Computed values

* Co5Pb in Cmmm, spins ferromagnetic: DFT (PBEsol) magnetization M 1.09 μB per atom
* ZnSiP2 in Pna21: HSE06 hybrid DFT longest Si–neighbour distance in the first coordination sphere 2.264 angstrom
* Ru5NiSi6 in C2/m, +2% uniaxial strain along [010]: SevenNet-l3i5 (machine-learned potential) strain energy 2.991 meV atom⁻¹, uniaxial stress (tension positive) 3.785 GPa
* Ca3MgZn2N2As2 in No. 6: HSE06 hybrid DFT calculated minimum direct energy gap 1.224 eV, median optical transition energy E_med 4.478 eV
* VZr3S7Se in P3m1: HSE06 hybrid DFT magnetization M 0.08 μB per atom
* VPt2Al4 in No. 166: DFT (PBEsol) (remark: not the ground state) aggregate shear-wave velocity VS 3.071 km/s, Debye characteristic temperature from elastic data 410.4 K
* MgZrO3 in No. 99: MACE-MPA-0+D3(BJ) (machine-learned potential) average volume per atom 14.6 Å³/atom
* CaMg2CrSe4 in No. 69: MACE-MPA-0 (machine-learned potential) (remark: not the ground state) isotropic shear modulus μ (Hill approximation) 36.18 GPa, isotropic Young's modulus in the Voigt–Reuss–Hill (VRH) scheme 90.43 GPa, maximum zone-centre vibrational frequency of the computational cell 271.2 cm-1, Poisson's ratio from the Hill-averaged bulk and shear moduli 0.250, vL (polycrystal) 5.001 km/s, aggregate shear-wave velocity VS 2.888 km/s